[ωB97X-D3(BJ)] gas-phase protolysis Ru(Me-amd)2(CO)2 + H2O2 → Ru(Me-amd)(OOH)(CO)2 + HMe-amd, HMe-amd: N,N'-dimethylacetamidine, Me-amd: N,N'-dimethylacetamidinate: length of the first reactant's ruthenium–nitrogen bond undergoing reaction = 2.09 angstrom, Mayer bond index for the Ru-N bond that reacts in the first reactant = 1.02, Hirshfeld stockholder charge of the first reactant's ruthenium atom = 0.42 e, second reactant's reacting H–O bond length = 0.97 angstrom, Mayer bond order in reactant 2 of the H–O bond involved in the reaction = 0.98
[r2SCAN with HSE06 band edges] α-gallium oxide [R-3c], P replacing O, growth conditions chosen to minimise the dopant's formation energy, chemical potentials of -0.71 eV (P) and -3.23 eV (O) referenced to the elements (remark: an unsure finite-size correction; not checked against measurements): formation energy in the +6 charge state with the Fermi level at the valence band maximum = -10.09 eV
[r2SCAN on r2SCAN+rVV10 geometries] a free-standing (0001) film of 7 cation layers cut from wurtzite (P63mc) AlN, 2×2 cell, with 3 × (OH⁻ added on the positive face and H⁺ added on the negative face), doped with 1 Y for Al per 33 Å² cell, dopants in the outermost cation layer at the polarization's positive face (remark: the same calculation in r2SCAN+rVV10 missed its lab check; includes a lasting rearrangement of the host): segregation energy relative to the middle of the film (negative = favorable) = -3.806 eV per Y
[optB86b-vdW on r2SCAN geometries] vanadium nitride [P-6m2], vacancy-assisted Ta migration, occupying the V lattice site, associated with a missing V atom (remark: not checked against measurements): solute–vacancy binding energy (positive = attractive) = 0.60 eV
[r2SCAN+rVV10 on rev-vdW-DF2 geometries] adsorbate-free RuO2(110), ordered monolayer of the phosphonic acid C18H39O3P (R-PO(OH)2 → RPO3H* + H*, R = octadecyl, H* on a surface anion), 3.4 molecules/nm², 2 per cell (remark: not checked against measurements; r2SCAN+rVV10's magnetism here may be an artefact): work function of the bare surface = 5.62 eV
[TASK] Ga vacancy near the interface between SiO2 and GaN(1-100), 6.3 Å into the GaN from interface 1, site bonded to 4 N (remark: one site in one model; the same calculation in HSE06 missed its lab check): effective correlation energy U_eff at charge state -1 = 0.41 eV, effective correlation energy U_eff at charge state -2 = 0.52 eV
[rev-vdW-DF2] reaction Hf(N(CH3)2)3(NH2)* → Hf(N(CH3)2)3(NH)* + H* on Hf/N-terminated HfN(100) (remark: this method puts whole depositions too far uphill): reaction energy at infinite separation of the adsorbed species = -0.39 eV
[PBE0-D3(BJ)//ωB97X-D3(BJ)] vapor-phase ligand metathesis of Rh(CH2CHCH2)3 with TiCl4 giving Rh(CH2CHCH2)2Cl and Ti(CH2CHCH2)Cl3 (remark: not checked against measurements; part of the path wasn't followed, so the barrier may be higher; a lower saddle may exist): enthalpy of the singlet transition state for step 2 of 2 relative to the separated reactants at 298 K = 51.2 kJ mol⁻¹
[HSE06 at r2SCAN's lattice] 4H-silicon carbide [P6_3mc], Mg replacing Si, polytype 4H, total charge Q = 0, local symmetry C_3v: average Mg–C bond length (4 bonds of the defect Mg, 96-site supercell, single k-point) = 2.109 angstrom
[rev-vdW-DF2] (101)-oriented alpha-cristobalite SiO2 with 4.9 Q3 Si-OH surface sites per nm², band of the rock of CH3 bonded to Si (the 3rd highest in wavenumber of 3 such; one mode per cell) at the reacting site before the step O-SiMe3* + [AlMe2(OiPr)]2 → O-Al2Me3(OiPr)2* + SiMe4 (earlier: SiMe3(NMe2) binds at O-H and loses NMe2 as HNMe2), cell area 1.6 nm² (remark: such values missed their lab check in r2SCAN+rVV10; less sure, as it couples to atoms that were held): vibrational frequency in the harmonic approximation = 659 cm^-1
[ωB97X-D3(BJ)] gas-phase abstraction Cu(hfac)(cod) + OH → Cu(cyclo[CH2CH2CHCHCH2CHCHCH])(hfac) + H2O, cod: 1,5-cyclooctadiene, hfac: hexafluoroacetylacetonate: ΔS_rxn at 298 K and 1 bar = 14.1 J/(mol K), zero-point vibrational energy contribution to the heat of reaction = -2.8 kJ mol⁻¹
[HSE06] hexagonal molybdenum ditelluride, Rh replacing Mo (remark: unreliable, as a larger cell changes the relaxation energy greatly): lattice reorganization energy λ (h⁺ capture, initial q = -1) = 0.15 eV, avg. phonon energy (h⁺ capture at q = -1) = 13 meV
[r2SCAN on HSE06 geometries] wurtzite AlN [P63mc], Li on Al's site next to Li on Al's site, charge -1, spin 1/2, about C1 symmetry, nucleus: N with 4 Al at 1.88 to 1.90 Å, 3.48 Å from the atom with the most spin (remark: the ground state is unsure): ¹⁴N NQCC = 0.19 MHz, Voronoi spin population of the atom = 0.025 electrons
[harmonic transition-state theory on rev-vdW-DF2] the reaction SiH(CH3)3* → Si(CH3)3* + H* on Ru(0001) precovered with 5.9 Cl per nm², 1.02 nm² cell (remark: this method missed its lab check on clean surfaces' barriers; any barrier to entering the layer is left out; may be too fast, as any rise to the separated fragments isn't counted): log10(reaction probability per collision from the gas) at 300 °C, site blocking by the layer ignored = -1.2
[r2SCAN with semicore states] a-In–Ga–Zn–O with cation ratio In:Ga:Zn = 2:1:1, O atom (bonded to 3 In and 1 Zn at 2.05 to 2.19 Å), pristine structure from quench run 8 (remark: such values missed their lab check; a learned potential made the glass): electric quadrupole coupling constant C_Q of the O-17 nucleus = 2.89 MHz
[optB88-vdW//rev-vdW-DF2] Al(C2H5)2 adspecies on the Al termination of Ni2Al3(10-11) (remark: the same calculation in rev-vdW-DF2 missed its lab check): formation energy, ΔE_form, using solid Al, CH4 gas and H2 gas as references = 1.63 eV